First-principles data

Crystal; Space group; Case; Method; Result
Li2MgTc2O6; P21; -; hybrid DFT (HSE06); computed least direct gap 3.20 eV
monoclinic Bi₂CoSnO₆; P2₁/c; -; HSE06+D3; "computed least direct gap 3.57 eV; density 8.89 g/cm³"
tetragonal BaCu₂O₄; P4/mnc; non-spin-polarized; DFT (r2SCAN); computed least direct gap 1.71 eV
triclinic CaSn(CO₃)₂; P1̄; -; DFT (r2SCAN); computed least direct gap 4.06 eV
triclinic Y₂TaS₅; P1̄; -; r²SCAN+rVV10; computed least direct gap 0.12 eV
monoclinic Ga₂CrO₅; C2/m; -; r²SCAN+U; computed least direct gap 0.24 eV
rhombohedral Sr₃Y₂Sb₄; R3; -; DFT (r2SCAN); computed least direct gap 0.90 eV
Y2Te2S; R-3m; -; r²SCAN+rVV10; computed least direct gap 1.36 eV
MnGeO4; I41md; -; hybrid DFT (HSE06); computed least direct gap 2.83 eV
monoclinic Na₂HgSiO₄; Pc; -; hybrid DFT (HSE06); "computed least direct gap 3.18 eV; computed band gap with spin-orbit coupling 3.10 eV"
tetragonal Cs₂AgAlAs₂; P4₂/m; -; hybrid DFT (HSE06); computed least direct gap 2.26 eV
monoclinic Sr₂ZrSe₄; P2/c; -; DFT (r2SCAN); computed least direct gap 1.49 eV
monoclinic Cu₂ZnO₄; P2/c; -; hybrid DFT (HSE06); computed least direct gap 2.19 eV
trigonal CrSeI; P3m1; -; hybrid DFT (HSE06); computed least direct gap 1.88 eV
rhombohedral SiB₂CS₂; R3m; -; hybrid DFT (HSE06); computed least direct gap 4.02 eV
BrF3; Cmc21; -; hybrid DFT (HSE06); computed least direct gap 4.37 eV